reaction Rh(CH2CHCHCH)(Cp)* → Rh(Cp)* + CH2CHCHCH* on Rh(111) | rev-vdW-DF2 (remark: this method puts whole depositions too far uphill) | reaction energy (each species adsorbed separately): 0.02 eV
cyclo[CH2CH2CH2CHCH]* -> cyclo[CH2CH2CHCHCH]* + H* on Si-terminated NiSi2(111) | optB88-vdW//rev-vdW-DF2 (remark: not checked against measurements) | reaction energy (each species adsorbed separately): 0.19 eV
elementary step PH2* + * → PH* + H* on θ-CuAl2(001) with Al termination | optB88-vdW//rev-vdW-DF2 (remark: not checked against measurements) | reaction energy (each species adsorbed separately): -0.48 eV
Ru(0001) with 4.0 Br/nm² on the terrace, etch step *RuBr + *Br → RuBr2(g) (the Ru is an adatom, and takes Br from the terrace), 1.01 nm² cell | rev-vdW-DF2//r²SCAN+rVV10 (remark: not checked against measurements) | reaction energy (to the adsorbed products, before desorption): 0.11 eV | reaction energy (to the adsorbed product in its lowest form found): -0.03 eV
*AlBrI2 → *AlBrI + *I on Al3Ta(110) (Al-terminated) | rev-vdW-DF2 (remark: this method puts whole depositions too far uphill) | reaction energy (each species adsorbed separately): 0.29 eV
(100)-(2×1) Si0.5Ge0.5 with one F on each dimer atom, etch step (*Si)SiF3 → *SiF + SiF2(g) (SiF2 leaving; once the site has reacted with 2 F2), at a site where one Si atom starts bonded to F at 1.56, F at 1.59, F at 1.60, Si at 2.34 Å, 1.22 nm² cell | RPBE//r²SCAN+rVV10 (remark: r2SCAN+rVV10 missed its lab check on desorption; one random arrangement of the alloy) | reaction energy (to the separated products): 1.31 eV
amorphous Si3N4 with 4.3 NH2 and 4.3 NH per nm², reaction N-H* + Hf(NMe2)4 → N-Hf(NMe2)3* + HNMe2 (Hf(NMe2)4 = tetrakis(dimethylamido)hafnium) at a full inhibitor layer of HCOOH (bound by HCOOH + NH2* → CHO2* + NH3; 4.3 per nm²), less one molecule per cell,, 1.16 nm² cell | rev-vdW-DF2//r²SCAN+rVV10 (remark: not checked against measurements; its edge-sharing tetrahedra may be unusually reactive; one patch of a glass that a learned potential made; other bonds change too; the separated products may be too high; the slab has a lower form) | reaction energy (from the separated reactants to the separated products): -1.55 eV
elementary step Mo(NH)F3* → Mo(HF)NF2* on β-Mo2N(001) with Mo/N termination | RPBE//rev-vdW-DF2 (remark: this method puts whole depositions too far uphill) | reaction energy (each species adsorbed separately): 1.62 eV
clean (100)-oriented TiN surface, reaction Ru(PhEt)(Et-chd) → Ru(PhEt)* + Et-chd* (Ru(PhEt)(Et-chd) = (1-ethyl-1,4-cyclohexadiene)(ethylbenzene)ruthenium), 1.16 nm² cell | RPBE//r²SCAN+rVV10 (remark: not checked against measurements; other bonds change too) | reaction energy (from the separated reactants to the adsorbed products): 0.05 eV
Si2* dissociation into 2 Si* on the Al/Sc-terminated Al3Sc(111) surface | rev-vdW-DF2 (remark: not checked against measurements) | reaction energy (each species adsorbed separately): -0.61 eV
H atom transfer from adsorbed CH2 to the Si-terminated (112) surface of tetragonal WSi2, leaving CH* | optB88-vdW//rev-vdW-DF2 (remark: not checked against measurements; the surface itself rearranges) | reaction energy (each species adsorbed separately): -0.37 eV
the reaction Al(CH3)F* → AlF* + CH3* on Al-terminated Al3Ti(110) | optB88-vdW//rev-vdW-DF2 (remark: this method puts whole depositions too far uphill) | reaction energy (each species adsorbed separately): 0.65 eV
the reaction CH2CHCH2* → CH2CH* + CH2* on Si-terminated PtSi(011) (axes b < a < c) | r²SCAN+rVV10//rev-vdW-DF2 (remark: not checked against measurements) | reaction energy (each species adsorbed separately): 0.88 eV
the reaction SiH3Cl* → SiH3* + Cl* on Si-terminated MnP-type RhSi(011) (axes b < a < c) | rev-vdW-DF2 (remark: not checked against measurements) | reaction energy (each species adsorbed separately): -1.13 eV
the reaction CH3NH* → CH2NH* + H* on Hf/N-terminated HfN(100) | rev-vdW-DF2 (remark: not checked against measurements; the program warned about an electronic state) | reaction energy (each species adsorbed separately): 0.21 eV
BHI* → BI* + H* on Mo(110) | rev-vdW-DF2 (remark: not checked against measurements) | reaction energy (each species adsorbed separately): -0.08 eV
reaction Co(tmeda)* → Co(CH3N(CH3)CH2CHN(CH3)CH3)* + H* on Co(0001), tmeda: tetramethylethylenediamine | rev-vdW-DF2 (remark: this method puts whole depositions too far uphill) | reaction energy (each species adsorbed separately): 0.38 eV
the reaction CHOH* → CH* + OH* on Cu(111) | r²SCAN+rVV10//rev-vdW-DF2 (remark: not checked against measurements) | reaction energy (each species adsorbed separately): -0.48 eV
otherwise H-covered Si(001)-2×1, reaction Cl* + H* → HCl(g) (recombinative desorption) with one atom from each of two neighbouring top atoms that aren't dimerised (GeH-Cl and GeH-H), 2.36 nm² cell | RPBE//r²SCAN+rVV10 (remark: not checked against measurements; the surface rearranged as it relaxed) | reaction energy (to the separated products): -0.01 eV | reaction energy (to the adsorbed products, before desorption): 0.06 eV | desorption energy of the gaseous product: -0.08 eV
amorphous hydrogenated silicon carbonitride (a-SiCN:H) containing 21 at.% hydrogen (Si46N32C26H28 model), reaction Si-H + NH3 → Si-NH2 + H2 of one molecule with one Si-H bond, lowest found in a search over such bonds | r²SCAN+rVV10 (remark: this method missed its lab check on reaction energies; the glass is a bond-switching model; this glass's gap and easiest reactions may be those of defects) | reaction energy (from the free gas and the empty glass, with the by-product removed to the gas, negative if favourable): -0.87 eV
CHCHC* → CCHC* + H* on Ni(111) | r²SCAN+rVV10//rev-vdW-DF2 (remark: not checked against measurements) | reaction energy (each species adsorbed separately): 0.15 eV
surface step IrCl(CO)3* + AlI2* → Ir(CO)3* + AlClI2* on the Al/Ir-terminated (110) face of IrAl | r²SCAN+rVV10//rev-vdW-DF2 (remark: this method puts whole depositions too far uphill) | reaction energy (each species adsorbed separately): -1.40 eV
*NbH2 → *NbH + *H on NbSi2(10-12) (Si-terminated) | rev-vdW-DF2 (remark: this method puts whole depositions too far uphill; the surface itself rearranges) | reaction energy (each species adsorbed separately): 0.04 eV
amorphous Ta2O5 surface bearing 4.7 OH groups per nm², reaction O-[C3H9Si]* + Ru(EtCp)2 → O-Ru(EtCp)* + [C3H9Si]EtCp (Ru(EtCp)2 = bis(ethylcyclopentadienyl)ruthenium) at a full inhibitor layer of (dimethylamino)trimethylsilane (bound by SiMe3(NMe2) + H* → SiC3H9* + C2H7N; 3.9 per nm²), less one molecule per cell,, 1.27 nm² cell | ωB97M-V//r²SCAN+rVV10 (remark: not checked against measurements; one patch of a glass that a learned potential made; the slab has a lower form) | reaction energy (from the separated reactants to the adsorbed products): 2.22 eV | reaction energy (from the separated reactants to the separated products): 3.11 eV